First-principles data

According to r2SCAN+rVV10, K₃WOHS₄ [Pmn2₁, #31] has a formation energy of -1.31 eV/atom.
As measured, TiO2 (I41/amd) has a formation enthalpy of -940 kJ/mol, or -3.25 eV/atom (anatase, 298 K). At the r²SCAN level, anatase (TiO₂) shows a formation energy of -3.33 eV/atom.
At the optB86b-vdW level, PbHgBr₃ [C2/m, #12] shows a formation energy of -0.63 eV/atom.
According to LDA, Sc2OsIn [Fm-3m] has a formation energy of -0.44 eV/atom.
In the lab, Ba3UO6 (phase not stated) shows a formation enthalpy of -3210.4 kJ/mol (298.15 K, solution calorimetry). According to r²SCAN, Ba3UO6 [R-3] has a formation energy of -3.28 eV/atom.
At the r²SCAN level, Sc₂N [R3̄m, #166] shows a formation energy of -1.42 eV/atom.
According to r²SCAN, SrAu [Pm3̄m, #221] has a formation energy of -0.76 eV/atom.
At the r²SCAN level, SrCaTiO₄ [I4mm, #107] shows a formation energy of -3.33 eV/atom.
At the PBEsol level, Sc₂RhO₂ [I4/mmm, #139] shows a formation energy of -2.19 eV/atom.
At the rev-vdW-DF2 level, (NO₂)H₃F₄ [Cm, #8] shows a formation energy of -1.16 eV/atom.
At the r2SCAN+rVV10 level, KVBr₆ [C2/c, #15] shows a formation energy of -1.06 eV/atom.
At the r²SCAN level, LiBa₂GaO₄ [Cmc2₁, #36] shows a formation energy of -2.53 eV/atom.
At the r²SCAN level, Tl₂BaS₂ [P3̄m1, #164] shows a formation energy of -1.22 eV/atom.
According to r²SCAN, VW₂AlC₂ [P6₃/mmc, #194] has a formation energy of -0.20 eV/atom.
At the r2SCAN+rVV10 level, Na2SbAsS4 [P21] shows a formation energy of -0.75 eV/atom.
At the r²SCAN level, Sr₁₀V₆O₂₅ [P6̄, #174] shows a formation energy of -3.10 eV/atom.
At the r2SCAN+rVV10 level, Sc₂NF₂ [P3̄m1, #164] shows a formation energy of -3.19 eV/atom.
Experimentally, SnS2 (P-3m1) has a formation enthalpy of -153.6 kJ/mol (298 K). According to r2SCAN+rVV10, SnS₂ [R3̄m, #166] has a formation energy of -0.52 eV/atom.
At the HSE06 level, LaAcO2Te [Cmcm] shows a formation energy of -3.16 eV/atom.
According to r²SCAN, ScOI [P21/c] has a formation energy of -2.80 eV/atom.
According to r²SCAN, Ag₃Cl₄ [Pm3̄m, #221] has a formation energy of -0.60 eV/atom.
In experiments on GeSe (Pnma), the formation enthalpy is -50.3 kJ/mol (298.15 K). According to r2SCAN+rVV10, GeSe [R3̄m, #166] has a formation energy of -0.24 eV/atom.
According to r2SCAN+rVV10, Ca₃Tl₅ [Cmcm, #63] has a formation energy of -0.42 eV/atom.
At the PBEsol level, LaGaSiO [P4/nmm, #129] shows a formation energy of -1.62 eV/atom.